Computed values

Formula	Case	Functional	Remark	Result
reaction Mo(N(CH3)2)4* → Mo(N(CH3)2)3* + N(CH3)2* on Mo(110) precovered with 4.6 NH per nm²	periodic surface cell of 1.75 square nanometres	harmonic transition-state theory on rev-vdW-DF2	this method missed its lab check on clean surfaces' barriers; may be too fast, as any rise to the separated fragments isn't counted	log10 of the rate constant of the forward reaction in s⁻¹ at 200 °C 11.9; log10 of the rate constant of the forward reaction in s⁻¹ at 300 °C 11.9; log10 of the rate constant of the forward reaction in s⁻¹ at 400 °C 12.0; log10 of the unblocked reaction probability per gas-surface encounter at 300 °C (no blocking by the layer) 0.0
reaction Ru(Me-amd)2(CO)* → Ru(Me-amd)2* + CO* on Ru(10-11)	Me-amd: N,N'-dimethylacetamidinate	harmonic transition-state theory on r²SCAN+rVV10//rev-vdW-DF2	the same calculation in rev-vdW-DF2 missed its lab check on barriers	log10 of the rate constant of the forward reaction in s⁻¹ at 200 °C 10.6; log10 of the rate constant of the forward reaction in s⁻¹ at 300 °C 11.1; log10 of the rate constant of the forward reaction in s⁻¹ at 400 °C 11.4; log10 of the reverse rate coefficient in s⁻¹ per surface site at 300 °C, for unit coverages of the reacting species 6.1
ring-opening reaction of cyclo[C(C)CCHCHCH]* to adsorbed CCHCHCHCC over Ir(211)	-	harmonic transition-state theory on RPBE//rev-vdW-DF2	-	log10 of the rate constant of the forward reaction in s⁻¹ at 200 °C -1.9; log10 of the rate constant of the forward reaction in s⁻¹ at 300 °C 0.8; log10 of the rate constant of the forward reaction in s⁻¹ at 400 °C 2.7; log10(k_−1/s⁻¹), reverse step, T = 300 °C 1.9